The reaction 1/2 S2(g) → S(surface) on initially unpassivated nickel (111) surface with sulfur adsorbed to an areal density of 6.4 atoms/nm² (0.62 nm² cell) was studied in rev-vdW-DF2//r²SCAN+rVV10 (remark: r2SCAN+rVV10 missed its lab check; its electronic state is in doubt), where its average reaction energy from zero to this coverage equals -2.66 eV and its coverage-averaged reaction energy, 4.8 nm⁻² → this coverage equals -2.24 eV. The reaction O(surface) + Cl2(g) → 2 Cl(surface) + 1/2 O2(g) on previously bare (111) facet of bixbyite-phase In<sub>2</sub>O<sub>3</sub> on which O atoms at an areal density of 0.6 nm⁻² have each been replaced with 2 Cl (1.78 nm² cell) was studied in rev-vdW-DF2//r²SCAN+rVV10 (remark: not checked against measurements), where its average reaction energy from zero to this coverage equals -2.13 eV. The reaction HI(g) → I(surface) + 1/2 H2(g) on initially unpassivated iridium (111) surface with iodine adsorbed to an areal density of 11.8 atoms/nm² (0.76 nm² cell) was studied in r²SCAN+rVV10 (remark: this method missed its lab check; a rebuilt layer, which a real surface needn't reach), where its average reaction energy from zero to this coverage equals -1.03 eV. Within r²SCAN+rVV10, the reaction O(surface) + F2(g) → 2 F(surface) + 1/2 O2(g) on initially clean α-MoO<sub>3</sub>(010) surface with 1.5 O atoms per nm² each replaced by 2 F (1.29 nm² cell) (remark: not checked against measurements; the slab may be too thin) is found to have an average reaction energy from zero to this coverage of -3.46 eV. Within HSE06//r²SCAN+rVV10, the reaction HCl(g) → HCl(surface, split or whole) on HCl-dosed m-ZrO<sub>2</sub>(-111), initially clean, at an uptake of 6.8 HCl nm⁻² (1.33 nm² cell) (remark: not checked against measurements; a rebuilt layer, which a real surface needn't reach) is found to have an average reaction energy from zero to this coverage of -1.21 eV and a coverage-averaged reaction energy, 5.3 nm⁻² → this coverage of -0.51 eV. Within rev-vdW-DF2//r²SCAN+rVV10, the reaction 1/2 Cl2(g) → Cl(surface) on initially bare Mo(110), after adsorbing 10.7 Cl per nm² (0.84 nm² cell) (remark: r2SCAN+rVV10 missed its lab check) is found to have an average reaction energy from zero to this coverage of -2.50 eV and a coverage-averaged reaction energy, 7.2 nm⁻² → this coverage of -1.73 eV. Within r²SCAN+rVV10, the reaction O(surface) + F2(g) → 2 F(surface) + 1/2 O2(g) on rearranged form of fluorinated rutile TiO2(110), with terminal F and bridging F, after replacing 0.9 O per nm² by 2 F each (1.15 nm² cell) (remark: not checked against measurements; sensitive to the slab's thickness) is found to have an average reaction energy from zero to this coverage of -4.35 eV. The reaction HCl(g) → Cl(surface) + 1/2 H2(g) on silicon (111) surface, fully chlorine-terminated with one Cl per top Si atom, after adsorbing 10.4 Cl per nm² (1.15 nm² cell) was studied in r²SCAN+rVV10 (remark: this method missed its lab check on metals; a rebuilt layer, which a real surface needn't reach), where its average reaction energy from zero to this coverage equals -0.53 eV. The reaction HCl(g) → HCl(surface, split or whole) on initially bare GaN(10-10), after adsorbing 2.0 HCl per nm² (0.99 nm² cell) was studied in HSE06//r²SCAN+rVV10 (remark: not checked against measurements), where its average reaction energy from zero to this coverage equals -3.13 eV and its coverage-averaged reaction energy, 1.0 nm⁻² → this coverage equals -3.32 eV. Within rev-vdW-DF2//r²SCAN+rVV10, the reaction 1/2 H2(g) → H(surface) on initially unpassivated tungsten (110) surface with hydrogen adsorbed to an areal density of 28.3 atoms/nm² (0.85 nm² cell) (remark: r2SCAN+rVV10 missed its lab check) is found to have an average reaction energy from zero to this coverage of -0.33 eV and a coverage-averaged reaction energy, 21.2 nm⁻² → this coverage of 0.23 eV. The reaction 2 N(surface) + 3/2 O2(g) → 3 O(surface) + N2(g) on rearranged form of bare β-Si3N4(0001), after replacing 2 N by 3 O at 2.0 places per nm² (1.50 nm² cell) was studied in HSE06//r²SCAN+rVV10 (remark: not checked against measurements; a rebuilt layer, which a real surface needn't reach; its edge-sharing tetrahedra may be unusually reactive), where its average reaction energy from zero to this coverage equals -11.12 eV. Within rev-vdW-DF2//r²SCAN+rVV10, the reaction OH(surface) + 1/2 Cl2(g) → Cl(surface) + 1/2 O2(g) + 1/2 H2(g) on hydroxylated α-Al<sub>2</sub>O<sub>3</sub>(0001) with 15.3 bridging OH/nm², after substitution of 15.3 OH/nm² by Cl (1.37 nm² cell) (remark: not checked against measurements; a rebuilt layer, which a real surface needn't reach) is found to have an average reaction energy from zero to this coverage of 2.08 eV. The reaction 1/2 H2(g) → H(surface) on initially unpassivated copper (100) surface with hydrogen adsorbed to an areal density of 11.8 atoms/nm² (1.01 nm² cell) was studied in r²SCAN+rVV10 (remark: this method missed its lab check), where its average reaction energy from zero to this coverage equals -0.24 eV and its coverage-averaged reaction energy, 7.9 nm⁻² → this coverage equals -0.20 eV. Within r²SCAN+rVV10, the reaction 1/2 N2(g) → N(surface) on initially unpassivated ruthenium (0001) surface with nitrogen adsorbed to an areal density of 15.9 atoms/nm² (0.76 nm² cell) (remark: this method missed its lab check; a rebuilt layer, which a real surface needn't reach) is found to have an average reaction energy from zero to this coverage of -0.17 eV and a coverage-averaged reaction energy, 11.9 nm⁻² → this coverage of 0.47 eV. Within rev-vdW-DF2//r²SCAN+rVV10, the reaction OH(surface) + 1/2 Cl2(g) → Cl(surface) + 1/2 O2(g) + 1/2 H2(g) on rearranged OH-terminated amorphous SiO<sub>2</sub> with 2.8 OH/nm² replaced by Cl (1.45 nm² cell) (remark: not checked against measurements; a rebuilt layer, which a real surface needn't reach; one patch of a glass that a learned potential made) is found to have an average reaction energy from zero to this coverage of 1.75 eV. The reaction F(g) → F(surface) on TiN(111), with a full layer of O in the places of the next N, after adsorbing 6.5 F per nm² (0.93 nm² cell) was studied in RPBE//r²SCAN+rVV10 (remark: not checked against measurements; a rebuilt layer, which a real surface needn't reach), where its average reaction energy from zero to this coverage equals -4.43 eV.